{"compound": "ScGeSe3", "space_group": "P-31m, no. 162", "system": "start: r²SCAN, carriers: holes", "method": "G0W0@r²SCAN, with spin-orbit coupling where it matters, averaged at 300 K, over all directions", "average hole effective mass (G0W0) [mₑ]": 1.22}
{"compound": "GeSi3C4", "space_group": "I-42m, no. 121", "method": "DFT (r2SCAN)", "density [g/cm^3]": 3.97, "decomposition energy (negative if stable) [meV per atom]": 94, "cohesive energy Ec [eV atom⁻¹]": 6.17}
{"compound": "Ce3MnC3", "space_group": "Cmcm", "method": "DFT (r2SCAN)", "calculated bandgap [eV]": 0.00}
{"compound": "CdIn2SiP4", "space_group": "I-42m, no. 121", "method": "hybrid DFT (HSE06)", "calculated Eg^dir [eV]": 2.06, "calculated E_gap with SO coupling [eV]": 2.05}
{"compound": "Be4SiO6", "space_group": "C222, no. 21", "method": "DFT (r2SCAN)", "calculated bandgap [eV]": 7.36}
{"compound": "MnFeNi2B4", "space_group": "Pmm2", "system": "(001) surface", "method": "DFT (r2SCAN)", "surface energy per unit area [J m-2]": 2.20}
{"compound": "CaBi2O6", "space_group": "P-31m", "method": "DFT (r2SCAN)", "shear modulus G [GPa]": 43, "modulus of elasticity in tension [GPa]": 112}
{"compound": "Y10AuP5S4", "space_group": "P4/mmm, no. 123", "method": "DFT (r2SCAN)", "shear modulus G [GPa]": 55, "modulus of elasticity in tension [GPa]": 137}
{"compound": "Mn2Ti3GeO12", "space_group": "Cmmm, no. 65", "method": "PBEsol+U, on the structure from r²SCAN+U, of the electrons alone, at long wavelengths", "refractive index": 2.866, "Δn": 0.213}
{"compound": "2H-AuAlO2", "space_group": "P63/mmc", "system": "temperature: 300, grain: 20", "method": "DFT (r2SCAN)", "lattice contribution to the thermal conductivity at room temperature, maximized over direction (Boltzmann equation, r2SCAN functional) [W/m·K]": 39.68, "direction-averaged phonon thermal conductivity of the isotopically pure crystal at room temperature from the Boltzmann transport equation with r2SCAN [W/m·K]": 38.23, "fractional four-phonon contribution to the inverse lifetime of heat-carrying phonons at room temperature from Boltzmann transport theory at the r2SCAN level [%]": 11.6, "κ-weighted median phonon MFP (r2SCAN, BTE, 300 K) [nm]": 46.1, "lattice thermal conductivity κa at room temperature from r2SCAN BTE calculations [W/m·K]": 39.68, "lattice thermal cond. κ_latt ∥ b (T = 300 K, r2SCAN, Boltzmann eq.) [W/m·K]": 39.68}
{"compound": "CdZn3Sb8O16", "space_group": "C2, no. 5", "method": "r²SCAN+rVV10", "density [g/cm^3]": 5.82, "decomposition energy (negative if stable) [meV per atom]": 44, "cohesive energy Ec [eV atom⁻¹]": 4.11}
{"compound": "MnGaSi", "space_group": "I4/mmm, no. 139", "method": "DFT (r2SCAN)", "net magnetic moment μ [Bohr magnetons per atom]": 0.00}
{"compound": "YCrS3", "space_group": "Pnma", "method": "hybrid DFT (HSE06)", "calculated bandgap [eV]": 1.34}
{"compound": "NbMo4N3", "space_group": "C2/m", "method": "DFT (LDA)", "shear modulus G [GPa]": 159, "modulus of elasticity in tension [GPa]": 410}
{"compound": "CaZr(BO3)2", "space_group": "R-3, no. 148", "method": "Boltzmann equation in r²SCAN", "off-diagonal fraction κOD/κL at room temperature (BTE, r2SCAN) [%]": 4.30, "max-to-min anisotropy ratio of the phonon thermal conductivity at room temperature from r²SCAN BTE calculations": 1.56, "lowest directional κL at room temperature (r2SCAN, phonon BTE) [W/m·K]": 5.09, "average phonon linewidth-to-frequency ratio at room temperature from the Boltzmann transport equation with r2SCAN [%]": 1.67, "mean κ_lat at room temperature obtained by solving the phonon Boltzmann equation with r2SCAN force constants [W/m·K]": 6.98}
{"compound": "Be6TiGe2O12", "space_group": "P-1, no. 2", "method": "r²SCAN, at 300 K with vibrations", "V(300 K) from r2SCAN with phonon contributions [A^3/atom]": 9.66}
{"compound": "Mo2AsTe4", "space_group": "P-3m1, no. 164", "system": "temperature: 300", "method": "r²SCAN+rVV10", "lattice contribution to the thermal conductivity at room temperature, maximized over direction (Boltzmann equation, r2SCAN functional) [W/m·K]": 28.24, "direction-averaged phonon thermal conductivity of the isotopically pure crystal at room temperature from the Boltzmann transport equation with r2SCAN [W/m·K]": 20.28, "fractional four-phonon contribution to the inverse lifetime of heat-carrying phonons at room temperature from Boltzmann transport theory at the r2SCAN level [%]": 5.8, "κ-weighted median phonon MFP (r2SCAN, BTE, 300 K) [nm]": 96.2, "lattice thermal conductivity κa at room temperature from r2SCAN BTE calculations [W/m·K]": 28.24, "lattice thermal cond. κ_latt ∥ b (T = 300 K, r2SCAN, Boltzmann eq.) [W/m·K]": 28.24}
{"compound": "Mg2TeSe(10-12)", "space_group": "P63/mmc, no. 194", "method": "r²SCAN+rVV10", "surface energy per unit area [J m-2]": 0.63}
{"compound": "Be5Si3", "space_group": "P3m1", "method": "DFT-PBEsol", "atomic volume [A^3/atom]": 13.0}
{"compound": "MgBe3Te4", "space_group": "P-43m", "method": "r²SCAN+rVV10", "shear modulus G [GPa]": 28, "modulus of elasticity in tension [GPa]": 73}
{"compound": "LaCu2O4", "space_group": "C2/m", "method": "r²SCAN+U", "enthalpy of formation [eV atom⁻¹]": -1.83}
{"compound": "K10Ge(PO4)4", "space_group": "P1, no. 1", "method": "r²SCAN+rVV10", "calculated Eg^dir [eV]": 4.62}
{"compound": "Ba2RuO5", "space_group": "I4mm, no. 107", "system": "temperature: 300", "method": "hybrid DFT (HSE06)", "κL along the highest-κL direction (BTE, HSE06, 300 K) [W/m·K]": 1.50, "isotropic average of κl at room temperature in the absence of isotopic disorder (HSE06 Boltzmann transport calculation) [W/m·K]": 1.46, "proportion of heat-carrying phonon scattering due to 4-phonon interactions at room temperature (Peierls-Boltzmann equation, HSE06 hybrid functional) [%]": 12.8, "phonon mean free path at 50% cumulative lattice thermal conductivity at room temperature (BTE, HSE06) [nm]": 10.4, "a-axis lattice thermal conductivity at room temperature (BTE, HSE06) [W/m·K]": 1.50, "κ_lat along the b axis at room temperature from the phonon Boltzmann equation in HSE06 [W/m·K]": 1.50}
{"compound": "1T-TiTe2", "method": "r²SCAN+D4", "enthalpy of formation [eV atom⁻¹]": -0.83, "observed": "formation enthalpy -50.9 kcal/mol"}